[r2SCAN] AlNbTa14 in Cmmm, #65: average net Bader charge per Ta atom = 0.00 e, average net Bader charge per Nb atom = 0.06 e, average net Bader charge per Al atom = -0.06 e
[r2SCAN] Ga2PtSc8 in C2/m, #12: average net Bader charge per Sc atom = 1.07 e, average net Bader charge per Pt atom = -3.33 e, average net Bader charge per Ga atom = -2.63 e
[r2SCAN] TlH2F3 in C2/c: average net Bader charge per Tl atom = 0.91 e, average net Bader charge per H atom = 0.74 e, average net Bader charge per F atom = -0.80 e
[r²SCAN+rVV10] BiCeNa2Se4 in P2/m, #10: average net Bader charge per Na atom = 0.86 e, average net Bader charge per Ce atom = 1.80 e, average net Bader charge per Bi atom = 1.19 e, average net Bader charge per Se atom = -1.18 e
[r2SCAN] AgSr3 in P4/mmm, #123: average net Bader charge per Sr atom = 0.58 e, average net Bader charge per Ag atom = -1.73 e
[r2SCAN] Cu3GePt4 in I4/mmm, #139: average net Bader charge per Pt atom = -0.49 e, average net Bader charge per Cu atom = 0.40 e, average net Bader charge per Ge atom = 0.78 e
[r²SCAN+U] Cr2GaO6Sc in R3, #146: average net Bader charge per Sc atom = 2.09 e, average net Bader charge per Ga atom = 1.99 e, average net Bader charge per Cr atom = 1.87 e, average net Bader charge per O atom = -1.30 e
[r²SCAN+U] Mn3O6V in Cmc21, #36: average net Bader charge per Mn atom = 1.65 e, average net Bader charge per V atom = 2.24 e, average net Bader charge per O atom = -1.20 e
[r2SCAN] CaLa3Ru in P1, #1: average net Bader charge per Ca atom = 0.96 e, average net Bader charge per La atom = 0.34 e, average net Bader charge per Ru atom = -1.98 e
[r²SCAN+rVV10] As2Pb2Sr in R-3m, #166: average net Bader charge per Sr atom = 1.41 e, average net Bader charge per Pb atom = 0.48 e, average net Bader charge per As atom = -1.19 e
[r2SCAN] B6Mo2V3 in Cmmm, #65: average net Bader charge per V atom = 1.22 e, average net Bader charge per Mo atom = 0.60 e, average net Bader charge per B atom = -0.81 e
[r2SCAN] Ac3IO4 in P4/mmm, #123: average net Bader charge per Ac atom = 2.20 e, average net Bader charge per O atom = -1.45 e, average net Bader charge per I atom = -0.80 e